Calculated properties

Q: What does ωB97X-D3(BJ) give for the saddle point for the gas-phase ZrF₄ + H → ZrF₃ + HF abstraction reaction (doublet path)?
A: The length of the Zr-F bond being cleaved is 2.20 Å, the Mayer bond order (MBO) of the Zr–F bond being broken is 0.38, the bond-forming H···F distance is 1.14 Å and the Mayer bond order between the bond-forming H and F atoms is 0.47.

Task: estimate the r2SCAN ΔSCF on r2SCAN+rVV10 geometries result for a surface O atom (bonded to 2 Al, and to Si of the adsorbate; 0.3 Å above the adsorbate-free surface's top heavy atom) beside intact adsorbed SiH2(NHtBu)2 on clean α-Al₂O₃(0001) (coverage 0.73 per nm²) (remark: its lab check passed, but had no case like this; partly dissociated, with a bond stretched by over 18%; a bond of the surface opens).
Answer: BE(O 1s) relative to E_vac of the surface prior to adsorption (single-line experimental calibration) 536.70 eV, O 1s binding energy shift relative to the substrate peak 1.36 eV, initial-state O 1s chemical shift referenced to the substrate signal 1.31 eV and O 1s XPS shift due to final-state effects, measured from the substrate's own peak 0.05 eV

Task: estimate the a collision-limit estimate on r2SCAN-D4//PBE0-D3(BJ) result for the gas-phase reaction GaMe2(iPr-amd) → GaMe2 + iPr-amd (iPr-amd: N,N'-diisopropylacetamidinato) (remark: not checked against measurements).
Answer: log10 of an upper bound on the high-pressure rate constant in s⁻¹ at 200 °C -23.2, log10 of an upper bound on the high-pressure rate constant in s⁻¹ at 300 °C -15.6 and log10 of an upper bound on the high-pressure rate constant in s⁻¹ at 400 °C -10.3

Task: estimate the r²SCAN result for an excess carbon atom in a-Ta₄N₅ (in one cell, at the most stable site, with nearby atoms Ta 1.98, Ta 2.03, Ta 2.24, Ta 2.28, Ta 2.33 Å away) (remark: a learned potential made the glass).
Answer: net Bader charge of the carbon atom -1.68 e, partial atomic volume Ω_C (rough estimate) 5.7 Å3 and max. displacement u_max of the host atoms (reached by Ta) 0.32 Å

Q: What does B2GP-PLYP-D3(BJ)//ωB97X-D3(BJ) give for gaseous In(MeCp) (name: (methylcyclopentadienyl)indium) (remark: not checked against measurements)?
A: The vertical ionisation energy (VIE) is 8.12 eV.

Task: estimate the rev-vdW-DF2 result for a Janus MoSSe homobilayer with atomic sequence S-Mo-Se-Se-Mo-S and stacking sequence AbA BcB from bottom to top (sites lettered from the bottom, anions in capitals, doped by two symmetric gates, carriers at 300 K, atoms held fixed) (remark: not checked against measurements; rough if the carriers fill a light pocket).
Answer: Fermi level measured upward from the valence band edge for a 2D hole concentration of 3×10¹³ cm⁻² -42 meV, Fermi level measured upward from the valence band edge for a 2D hole concentration of 1×10¹³ cm⁻² 6 meV, Fermi level measured upward from the valence band edge for a 2D hole concentration of 0.3×10¹³ cm⁻² 43 meV, Fermi energy minus conduction-band-edge energy for a 2D electron concentration of 0.3×10¹³ cm⁻² -73 meV, Fermi energy minus conduction-band-edge energy for a 2D electron concentration of 1×10¹³ cm⁻² -40 meV and Fermi energy minus conduction-band-edge energy for a 2D electron concentration of 3×10¹³ cm⁻² -6 meV

Q: What does rev-vdW-DF2//r2SCAN+rVV10 give for the reaction C3H9OSi* + H* → C3H10OSi at a full inhibitor layer of (dimethylamino)trimethylsilane (bound by SiMe3(NMe2) + H* → SiC3H9* + C2H7N; 2.8 per nm²) on Cu native-oxide surrogate, Cu₂O(100) with 5.6 bridging OH per square nanometer (1.43 nm² cell) (remark: r2SCAN+rVV10 missed its lab check on layers' densities and losses)?
A: The reaction energy excluding product desorption is 1.84 eV, the reaction energy including product desorption is 2.76 eV and the byproduct desorption energy, E_des is 0.91 eV.

Task: estimate the RPBE//r2SCAN+rVV10 result for the reaction 1/2 Cl2(g) → Cl(surface) on initially bare NiSi(010), in the setting Pnma, whose b is the shortest axis, after adsorbing 7.1 Cl per nm² (1.13 nm² cell) (remark: not checked against measurements; a rebuilt layer, which a real surface needn't reach; the starting surface has a lower form).
Answer: integral reaction energy at this coverage, averaged from zero coverage -1.61 eV and mean energy change of the reaction on going from 3.5 nm⁻² to this coverage -1.29 eV